{"formula": "Ta3B4", "sg": "#71", "case": "+4.5% [100]/[001] shear strain", "xc": "PBEsol", "calculated bandgap energy [eV]": 0.00}
{"formula": "MnRhSr2N", "sg": "#123", "xc": "r²SCAN", "calculated bandgap energy [eV]": 0.00}
{"formula": "Sc2GeBr2", "sg": "R-3m", "xc": "HSE06+D3(BJ)", "calculated bandgap energy [eV]": 0.34}
{"formula": "Cr4ScC4", "sg": "#87", "case": "at 2 GPa", "xc": "WC", "calculated bandgap energy [eV]": 0.00}
{"formula": "AlBa2SbO6", "sg": "#225", "xc": "PBE0@PBE", "calculated bandgap energy [eV]": 4.01}
{"formula": "NbBi3O7", "sg": "#20", "case": "(010) plane strained biaxially by +2.4%", "xc": "HSE06", "calculated bandgap energy [eV]": 2.99}
{"formula": "GaCu6La2", "sg": "#164", "xc": "r²SCAN", "calculated bandgap energy [eV]": 0.00}
{"formula": "RhSrO6Br", "sg": "#149", "case": "lattice parameters set to SrRhO6I values", "xc": "CAM-B3LYP", "calculated bandgap energy [eV]": 5.51}
{"formula": "CsZn4P3", "sg": "R-3m", "xc": "HSE12", "calculated bandgap energy [eV]": 1.21}
{"formula": "BiK3As6Se12", "sg": "#147", "xc": "r²SCANh", "calculated bandgap energy [eV]": 2.24}
{"formula": "Ca2BiInS5", "sg": "Cmc21", "case": "at 4 GPa", "xc": "HSE12", "calculated bandgap energy [eV]": 2.65}
{"formula": "AlBNSb", "sg": "#156", "case": "at 2 GPa", "xc": "r²SCAN+rVV10", "calculated bandgap energy [eV]": 0.00}
{"formula": "C26H26Br2N2S3", "sg": "#2", "xc": "HISS", "calculated bandgap energy [eV]": 1.70}
{"formula": "Pb3Hg2S2Te3", "sg": "Cm", "case": "+0.8% uniaxial strain along [010]", "xc": "PBEsol", "calculated bandgap energy [eV]": 0.00}
{"formula": "Bi2Sb2Te3", "sg": "#166", "xc": "optB88-vdW", "calculated bandgap energy [eV]": 0.00}
{"formula": "FeTi2N", "sg": "#194", "xc": "HSE12s", "calculated bandgap energy [eV]": 0.00}
{"formula": "CuScBaSe3", "sg": "#63", "case": "ε_[100] = -1.5%, uniaxial", "xc": "HSE06", "calculated bandgap energy [eV]": 1.41}
{"formula": "CrLiTe2", "sg": "#166", "xc": "HSE06", "calculated bandgap energy [eV]": 0.37}
{"formula": "PdZr6Se2", "sg": "#189", "case": "at 15 GPa", "xc": "vdW-DF3-opt2", "calculated bandgap energy [eV]": 0.00}
{"formula": "Ni4CoSi10", "sg": "#12", "case": "uniaxial ε_[001] = -3%, ε⊥ = 0", "xc": "LDA", "calculated bandgap energy [eV]": 0.00}
{"formula": "AgGaTe2", "sg": "P-4m2", "xc": "HSE06", "calculated bandgap energy [eV]": 0.51, "observed": "AgGaTe2 (chalcopyrite, I-42d): band gap = 1.32 eV (300 K)"}
{"formula": "Ga2Te2ClBr", "sg": "#1", "case": "Cm-type ordering", "xc": "rVV10", "calculated bandgap energy [eV]": 0.81}
{"formula": "Ba3NiRu2Ir3As6", "sg": "F222", "case": "+1.2% biaxial strain in the (100) plane", "xc": "r²SCAN", "calculated bandgap energy [eV]": 0.00}
{"formula": "Ge3SeTe2", "sg": "I4/mmm", "xc": "revTPSS", "remark": "doubtful: the gap is so narrow that the bands may be crossed or inverted", "calculated bandgap energy [eV]": 0.08}